Simulation summary

| compound | symmetry | system | functional | remark | result | experimental value |
|---|---|---|---|---|---|---|
| FeBiO4 | I4_1md | - | PBEsol | - | magnetic moment 0.51 μB/atom | - |
| 2H-copper(I) aluminate | - | substitutional zirconium impurity at the copper site (Zr_{Cu}), substituted fraction x = 1/8 | HSE06 | doubtful: the moment doesn't fit the electron count, so bands are partly filled on this k-mesh | computed widest gap near the Fermi level 0.832 eV; computed gap between filled and empty levels 0.000 eV; net spin moment of the cell 1.5 μB; largest spin moment on one atom 0.608 μB | - |
| In8P5As3 | P3m1 | - | r2SCAN | - | computed widest gap near the Fermi level 0.633 eV; computed gap between filled and empty levels 0.633 eV | - |
| H2CuFe2As2O10 | P-1 | substitutional tin impurity at the arsenic site (Sn_{As}), substituted fraction x = 1/4 | r²SCAN+rVV10 | not the ground state | net spin moment of the cell 21 μB; largest spin moment on one atom 4.023 μB | - |
| Sr2HfTe4 | Pbam | (010) facet, 6.6 Å slab | HSE06 | - | mean distance to the nearest neighbour 2.969 Å; distance between the film's outermost nuclei 5.229 Å; shortest distance between two atoms 2.849 Å | - |
| body-centered cubic elemental sodium | - | (111) facet, 9.6 Å slab | PBEsol | - | surface energy 0.27 J/m2 | Na (Im-3m): mean surface energy = 0.28 J/m² |
| K3BAs2 | C2/c | substitutional tellurium impurity at the arsenic site (Te_{As}), substituted fraction x = 1/8 | LDA | - | net spin moment of the cell 0.941 μB; largest spin moment on one atom 0.467 μB | - |
| TiTa5 | P2_1/m | (001) facet, 16.0 Å slab | HSE06 | - | computed band gap 0.00 eV | - |
| Pt2Te | P6_3/mmc | (0001) facet, 4.3 Å slab | rVV10 | - | work function 5.37 eV | - |
| GeS2 | P42/nmc | I substituting for S, 1 in 16 | r²SCAN+D3(BJ) | - | computed widest gap near the Fermi level 1.216 eV; computed gap between filled and empty levels 0.000 eV | undoped GeS2 (phase not stated): band gap = 3.4 eV |
| Ca2O2Cl3 | C2/m | (010) facet, 8.0 Å slab | MACE-MPA-0 (machine-learned potential) | - | surface energy 0.25 J/m2 | - |
| BaIr2Sn2 | I4/mmm | neutral vacancy on the barium sublattice (V_{Ba}), 25-atom host supercell | MS-B86bl | - | density of states within about 0.4 eV of the Fermi level 0.362 states/eV per atom | - |